First-principles data

At the r2SCAN+rVV10 level, the band of the O-H stretch of weakly hydrogen-bonded OH bonded to Si (the higher in wavenumber of 2 such; 2 modes per cell) at the reacting site before the step O-H* + HfCp2Me2 → O-Hf(C5H5)2Me* + CH4 on (101) surface of α-cristobalite SiO$_2$ with 4.9 Q³ silanols/nm² (supercell cross-section 1.6 nm²) (remark: not checked against measurements) shows an IR intensity per cell with the field normal to the surface of 8.4 km/mol.

At the rev-vdW-DF2 level, the band of the antisymmetric Ru-C stretch of CH bonded to two C and Ru (mixed with the skeletal bend at CH bonded to two C and Ru; 2 modes per cell) at the reacting site after the step RuCp2 → Ru(C5H5)* + C5H5* on Ru(0001) surface with a (2×2) overlayer of O in hcp hollows at 0.25 ML coverage (supercell cross-section 1.0 nm²) (remark: not checked against measurements; another conformer than in r2SCAN+rVV10; the product may have lower forms) shows an IR intensity per cell with the field normal to the surface of 0.6 km/mol.

At the PBEsol level, the band of the Al-O stretch of OH bonded to two Al (mixed with the bend of OH bonded to two Al; 3 modes per cell) at the reacting site after the step O-H* + O-MoF5* → (O)2MoF4* + HF (earlier: MoF6 binds at O-H and loses F as HF) on hydroxylated α-Al$_2$O$_3$(0001) (15.3 bridging OH/nm²) (supercell cross-section 1.4 nm²) (remark: not checked against measurements; the product may have lower forms; less sure, as it couples to atoms that were held; rough, from few k-points) shows an in-plane infrared intensity I$_x$ + I$_y$ per cell of 330 km/mol.

At the rev-vdW-DF2 level, the band of the bend of NH bonded to two Si (the higher in wavenumber of 2 such; 2 modes per cell) at the reacting site before the step O-H* + HfCl4 → O-HfCl3* + HCl on β-Si3N4(0001) with 6.0 OH and 6.0 NH per nm² (1.5 nm² cell) (remark: not checked against measurements) shows an IR intensity per cell with the field normal to the surface of 30 km/mol.

According to rev-vdW-DF2, the band of the B-F stretch of F bonded to B (one mode per cell) at the reacting site before the step F* + BF2* → BF3 (earlier: BF3 dissociates at its bond to F) on uncovered (110) face of molybdenum (supercell cross-section 1.1 nm²) (remark: not checked against measurements) has an IR intensity per cell with the field normal to the surface of 79 km/mol.

At the r2SCAN+rVV10 level, the band of the antisymmetric B-H stretch of BH3 bonded to Si (one mode per cell) at the reacting site after the step B2H6(g) → BH3* + BH3(g) (at two neighbouring top atoms (bare Si and bare Si)) on H/Si(111) (H-capped everywhere but the reacting site) (supercell cross-section 1.2 nm²) (remark: not checked against measurements; the product may have lower forms) shows an IR intensity per cell with the field normal to the surface of 2.7 km/mol.

At the PBEsol level, the band of the antisymmetric Si-C stretch of CH3 bonded to Si (mixed with the rock of CH3 bonded to Si; one mode per cell) at the reacting site after the step O-H* + SiMe3(NMe2) → O-SiMe3* + HNMe2 on 2×1-reconstructed (100) face of germanium with each row consisting of identically oriented OH–Ge–Ge–H dimers (supercell cross-section 1.3 nm²) (remark: not checked against measurements; the product may have lower forms; rough, from few k-points) shows an in-plane infrared intensity I$_x$ + I$_y$ per cell of 0.3 km/mol.

At the r2SCAN+rVV10 level, the band of the symmetric W-Cl stretch of Cl bonded to Ir and W (one mode per cell) at the reacting site after the step WCl5 → WCl4* + Cl* on uncovered (111) face of iridium (supercell cross-section 1.0 nm²) (remark: not checked against measurements; this method's intensities are noisy here, and weak ones by twofold or more; the product may have lower forms) shows an IR intensity per cell with the field normal to the surface of 3.3 km/mol.

According to PBEsol, the band of the O-H stretch of OH bonded to three La (the lower in wavenumber of 2 such; one mode per cell) at the reacting site before the step O-H* + MoO2Cl2 → O-MoO2Cl* + HCl on hydroxylated hexagonal La$_2$O$_3$(0001) at a coverage of 10.0 OH per nm² (supercell cross-section 1.2 nm²) (remark: not checked against measurements; one of several forms of this termination; rough, from few k-points) has an in-plane infrared intensity I$_x$ + I$_y$ per cell of 9.9 km/mol.

At the PBEsol level, the band of the rock of CH3 bonded to C (mixed with the C-C stretch of CH3 bonded to C; the highest in wavenumber of 3 such; one mode per cell) at the reacting site before the step O-H* + O-SiH2(NHtBu)* → (O)2SiH2* + tBuNH2 (earlier: SiH2(NHtBu)2 binds at O-H and loses NHtBu as tBuNH2) on amorphous InGaZnO$_4$ slab bearing 6.9 OH per square nanometer of surface (supercell cross-section 1.2 nm²) (remark: not checked against measurements; one small patch, and a learned potential made the glass) shows an IR intensity per cell with the field normal to the surface of 0.1 km/mol.

According to r2SCAN+rVV10, the band of the antisymmetric N-H stretch of weakly hydrogen-bonded NH2 bonded to two Hf (2 modes per cell) at the reacting site after the step N-H* + HfCl4 → N-HfCl3* + HCl on amine-functionalized monoclinic HfO$_2$(001) (3.8 bridging NH$_2$ per nm², 3.8 bridging OH per nm²) (supercell cross-section 1.1 nm²) (remark: not checked against measurements; the product may have lower forms) has an IR intensity per cell with the field normal to the surface of 0.2 km/mol.

At the rev-vdW-DF2 level, the band of the bend of CH bonded to two C and W (the 5th highest in wavenumber of 7 such; one mode per cell) at the reacting site after the step aniline → NHPh* + H* (aniline dissociates at a bond to H) on uncovered (110) face of tungsten (supercell cross-section 1.1 nm²) (remark: not checked against measurements; the product may have lower forms) shows an IR intensity per cell with the field normal to the surface of 2.4 km/mol.

According to rev-vdW-DF2, the band of the up-and-down vibration of H bonded to three Rh (one mode per cell) at the reacting site before the step F* + H* → HF (earlier: HF dissociates at a bond to H) on uncovered (111) face of rhodium (supercell cross-section 1.0 nm²) (remark: not checked against measurements) has an IR intensity per cell with the field normal to the surface of 0.1 km/mol.